Simulation summary

RPBE//r2SCAN+rVV10 run on H-terminated InP(001)-(2×2), neutral Se atom on P's site, 1 H/dimer, cell area 1.39 nm² (remark: r2SCAN+rVV10 missed its lab check) finished: E_seg (atomic layer 9 → 3, negative = favorable) = -0.21 eV, subsurface segregation energy from the ninth to the fifth atomic plane (negative if favourable) = -0.14 eV, segregation energy E(atomic layer 7) − E(atomic layer 9) = -0.08 eV